| compound | space group | theory | result |
|---|---|---|---|
| PdZn3 | I4/mmm, #139 | DFT (r2SCAN) | electric field gradient V_zz at Pd -4.30 ×10²¹ V/m²; Pd quadrupolar asymmetry parameter η_Q 0.00; magnitude of C_Q(Pd) 68.7 MHz; max. NQR freq. (Pd) 20.6 MHz |
| Li2MnTiO4 | I-4m2 | r2SCAN+U | electric field gradient V_zz at Mn 6.07 ×10²¹ V/m²; Mn quadrupolar asymmetry parameter η_Q 0.00; magnitude of C_Q(Mn) 48.5 MHz; max. NQR freq. (Mn) 14.5 MHz; electric field gradient V_zz at Ti -6.81 ×10²¹ V/m²; Ti quadrupolar asymmetry parameter η_Q 0.00 |